Computed values

| Crystal | Space group | Case | Method | Remark | Result |
|---|---|---|---|---|---|
| Cu(111) (clean surface) | - | reaction HfCp(NMe2)3 → C11H22HfN3* + H* (by C-H scission; HfCp(NMe2)3 = (cyclopentadienyl)tris(dimethylamido)hafnium) at a full inhibitor layer of butylphosphonic acid (bound by BuPO3H2 → PC4H10O3* + ½ H2; 5.4 per nm²), less one molecule per cell,, 1.48 nm² slab cell, gas phase at 10 Pa | transition-state theory on r²SCAN+rVV10 | not checked against measurements; a surface atom is drawn up, over an unknown barrier; from a constrained structure, not a true saddle; the inhibitors move aside, over an unknown barrier; the reference layer relaxed to a lower form; with estimated vibrations | log10 of the attempt frequency for reaction from the adsorbed state in s⁻¹ at 250 °C 12.7; log10(k/s⁻¹) from the adsorbed state at 250 °C -15.6 |
| a-Al$_2$O$_3$ (7.2 OH/nm²) | - | surface Al atom (bonded to 5 O, and to N of the adsorbate; 1.9 Å below the adsorbate-free surface's top heavy atom) beside intact adsorbed 1,2,4-triazole, surface coverage 0.90 nm⁻² | r²SCAN on r²SCAN+rVV10 geometries | one small patch, and a learned potential made the glass; the surface is metastable, as it has a lower form | atoms-in-molecules (AIM) charge on Al in the ground state 2.52 e; Bader charge of Al with the core hole (hole charge included) 2.96 e |
| gaseous RuCl2(CO)3 | - | p = 10 Pa, p(N$_2$) = 100 Pa | CCSD(T)//PBE0-D3(BJ) | not checked against measurements | log10 f$_{monomer}$ at equilibrium, formula-unit basis, 100 °C -8.4; log10 f$_{monomer}$ at equilibrium, formula-unit basis, 200 °C -5.0; log10 f$_{monomer}$ at equilibrium, formula-unit basis, 300 °C -2.8; log10 f$_{monomer}$ at equilibrium, formula-unit basis, 400 °C -1.3 |
| amorphous Ga-Zn-O with Ga:Zn = 1:5 | - | O atom (bonded to 1 Ga and 3 Zn; 3.37 Å from the defect) at interstitial H (charge -1; as H on metal; nearest metals Zn at 1.6 Å, Zn at 2.7 Å, Zn at 2.8 Å, Zn at 3.0 Å and Zn at 3.2 Å) | LAK on r²SCAN geometries | such values missed their lab check; a learned potential made the glass; usually not the lowest form at this charge; includes a lasting rearrangement of the glass | C_Q(¹⁷O) -2.61 MHz |
| gaseous MoOCl | - | name: chlorooxomolybdenum | r²SCAN-D4//ωB97X-D3(BJ) | the doublet is spin-contaminated, so the true gap may differ much | change in electronic energy from quartet to doublet 0.48 eV |
| reaction Ru(cod)(CO)* → Ru(cod)* + CO* on Ru(0001) | - | cod: 1,5-cyclooctadiene | harmonic transition-state theory on rev-vdW-DF2 | this method missed its lab check on barriers; an earlier saddle may be higher | log₁₀ of the forward rate constant k$_f$ (s⁻¹) at 200 °C 10.3; log₁₀ of the forward rate constant k$_f$ (s⁻¹) at 300 °C 10.7; log₁₀ of the forward rate constant k$_f$ (s⁻¹) at 400 °C 11.0; log10 k$_b$ (s⁻¹ per site, unit coverages) at 300 °C 10.8 |
| cubic MgO | #225 | substitutional As impurity at the Mg site, charge state +1, free-carrier scattering neglected, defect concentration 1 × 10²⁰ cm⁻³, T = 300 K, RTA | HSE06 (partly with r²SCAN force constants) + T-matrix and Boltzmann transport | the same calculation in r2SCAN missed its lab check on dopants that give free carriers; the defect's scattering is probably a little low | phonon frequency at 50% cumulative lattice thermal conductivity 6.1 THz; mean free path below which phonons carry 50% of the heat 35 nm |
| amorphous In-Ga-Zn oxide (In:Ga:Zn = 4:1:1) | - | O atom (bonded to 2 In and 1 Zn at 1.91 to 2.10 Å), defect-free, quenched sample 2 | HSE06 on r²SCAN geometries | such values missed their lab check; a learned potential made the glass; the sign means little, as η is near 1 | C_Q(¹⁷O) 4.13 MHz |
| Si$_{0.5}$Ge$_{0.5}$(100)-(2×1) at 1 ML H coverage (one H on each dimer atom) | - | band of the bend of GeH bonded to Ge and two Si (mixed with the bend of GeH bonded to three Si; 2 modes per cell) at the reacting site before the step Si-H* + MoO2Cl2 → Si-MoO2Cl* + HCl, 1.2 nm² supercell | r²SCAN+rVV10 | one random arrangement of the alloy | intensity-weighted average harmonic wavenumber 565 cm^-1; harmonic band position after H → D exchange 403 cm^-1 |
| CH$_3$CO* → CH$_3$C* + O* on Rh(111) | - | - | harmonic transition-state theory on optB88-vdW//rev-vdW-DF2 | the same calculation in rev-vdW-DF2 missed its lab check on barriers | log₁₀ of the forward rate constant k$_f$ (s⁻¹) at 200 °C -1.6; log₁₀ of the forward rate constant k$_f$ (s⁻¹) at 300 °C 0.8; log₁₀ of the forward rate constant k$_f$ (s⁻¹) at 400 °C 2.6; log10 k$_b$ (s⁻¹ per site, unit coverages) at 300 °C -1.5 |
| cleavage of the Ge–H bond in the SiGe cluster model Ge(SiH$_3$)(OH)$_2$-H by aqueous F⁻ | - | 3 added explicit waters, c(etchant) = 1 mol/L, along the associative path | ωB97M-V/C-PCM//B3LYP-D4 | this method missed its lab check; no saddle was found, so a constrained structure stands in for it; in ωB97M-V/SMD it lies below a neighboring minimum, so is no barrier from that side | ΔG of TS2 vs. separated reactants (Ge–H cleavage, 25 °C) 119.5 kJ/mol |
| NH$_2$(ads) → NH(ads) + H(ads) on NiSi(010) (Ni/Si termination, b < a < c) | - | - | harmonic transition-state theory on optB88-vdW//rev-vdW-DF2 | the same calculation in rev-vdW-DF2 missed its lab check on barriers | log₁₀ of the forward rate constant k$_f$ (s⁻¹) at 200 °C 3.6; log₁₀ of the forward rate constant k$_f$ (s⁻¹) at 300 °C 5.3; log₁₀ of the forward rate constant k$_f$ (s⁻¹) at 400 °C 6.5; log10 k$_b$ (s⁻¹ per site, unit coverages) at 300 °C 1.4 |
| wurtzite AlN | - | substitutional Ta impurity at the Al site, lowest formation energy configuration for each q | DD-r²SCAN | not checked against measurements | ε(+1/+2) − E$_v$ 3.79 eV; pressure coefficient of the (+2/+1) transition level relative to the valence band maximum 0 meV/GPa; d[E$_C$ − ε(+2/+1)]/dP 44 meV/GPa |
| perovskite CaZrO3 | - | (111) film at +2% biaxial strain, space group P21/c | r²SCAN+rVV10 | not checked against measurements | effective coordination number of Zr 6; maximum displacement of zirconium atoms from their ideal sites 0.00 angstrom; maximum displacement of oxygen atoms from their ideal sites 0.64 angstrom |
| Σ13 (320) symmetric tilt boundary about [001] in IrAl with the CsCl structure | - | - | RPBE | not checked against measurements | interfacial energy of the grain boundary 1.350 J/m² |
| α-quartz O$_2$Si | - | defect pair of a substitutional C impurity at the Si site and a substitutional Al impurity at the Si site, charge 0, C1 symmetry, local vibrational mode: the 2nd highest of 2 | DFT-r2SCAN | its lab check passed, but had no case like this | Δω$_{harm}$ (¹²C→¹³C at defect C) -35.4 cm^-1 |
| amorphous InGaZnO$_4$ | - | Ga atom (bonded to 4 O at 1.82 to 1.89 Å), defect-free, melt-quenched sample 7 | LAK on r²SCAN geometries | such values missed their lab check; a learned potential made the glass; the sign means little, as η is near 1 | ⁷¹Ga quadrupole coupling C_Q (eQV_zz/h) 9.3 MHz |
| CN adsorbed on Ni-terminated δ-Ni2Si(100) (axes b < a < c) | - | - | rev-vdW-DF2 | - | q$_{ads}$ (Bader) -0.62 e; Δφ on adsorption at 1.05 nm² per adsorbate 0.49 eV; harmonic ν$_{max}$ of the adsorbate 1903 cm^-1 |
| p(2×2) asymmetric-dimer reconstruction of clean Si(100) | - | Si atom (bonded to 2 H, and to 2 Si of the surface) of intact adsorbed SiH2, surface coverage 0.85 nm⁻² | HSE06 ΔSCF on r²SCAN+rVV10 geometries | not checked against measurements | Si 2p3/2 chemical shift referenced to the silicon atom bonded to 2 H in the free SiH$_2$ molecule -3.51 eV |
| interstitial H in amorphous In-Ga-Zn-O with an In:Ga:Zn atomic ratio of 3:2:1 | - | total charge 0, r(H–Ga) = 1.84 Å, r(H–In) = 2.01 Å, r(H···O) = 2.39 Å to the nearest O | DFT-r2SCAN | a learned potential made the glass | q$_{Bader}$(H) -0.41 e |
| gas-phase reaction Hf(CH3)2Cp2 + SiH3OH → Hf(OSiH3)(CH3)Cp2 + CH4 | - | second reactant: a molecular model of a lone silanol, in its smallest model; surface modeled: silica | ωB97M-V//ωB97X-D3(BJ) | not checked against measurements | Δ$_r$H(298 K) -192.4 kJ/mol; reaction free energy ΔG at 100 °C and 1 bar -183.5 kJ/mol; reaction free energy ΔG at 200 °C and 1 bar -179.8 kJ/mol; reaction free energy ΔG at 300 °C and 1 bar -175.8 kJ/mol; reaction free energy ΔG at 400 °C and 1 bar -171.5 kJ/mol |
| FE BaTiO$_3$ (tetragonal, P4mm, (001) orientation) between the Co-terminated faces of two CoAl(001) electrodes shorted together | - | 16 cation planes thick, ending in TiO2 below and BaO above, CsCl-type CoAl strained to fit the film, abrupt single-domain model | r²SCAN+rVV10 | not checked against measurements; carriers spilled into the film in r2SCAN+rVV10, so barriers and fields reflect a pinned band edge, not the interface | top-electrode bias that makes the up and down polarization states degenerate, to first order 0.03 V |
| W(110) (clean surface) | - | hexanethiol adsorbed, 1.13 nm² slab cell, gas phase at 10 Pa | transition-state theory on r²SCAN+rVV10 | - | base-10 logarithm of the equilibrium fractional coverage of the intact adsorbate at 250 °C, without reactions 0.0 |
| gas-phase reaction Ta(NEt)Et3 → Ta(NEt)HEt2 + C2H4 | - | - | r²SCAN-D4//PBE0-D3(BJ) | not checked against measurements | ΔH$_{rxn}$ at 298 K 126.6 kJ/mol |